Calculated properties

Calculations on LuNbAl4 (space group F-43m) with MACE-MPA-0 (machine-learned potential) yield a formation energy of -0.40 eV atom⁻¹.
With PET-OMAD-S (machine-learned potential), we obtain for ZrSnC2 (space group P3m1) a formation energy of 0.31 eV atom⁻¹.
Calculations on Ca3S2Se (space group Immm) with DFT (r2SCAN) yield a volumetric mass density of 3.011 g/cm^3, a mean nearest-neighbour (NN) spacing of 2.860 Å, a lattice parameter along the a axis of 4.086 Å, a length of lattice vector b of 5.791 Å, a unit-cell parameter c of 12.27 Å and a ⟨dNN⟩ (Ca site, 6-fold coordination) of 2.893 Å.
With PET-OMat-S (machine-learned potential), we obtain for SrCu2In2 (space group I4/mmm) a cell volume per atom of 22.6 Å3/atom.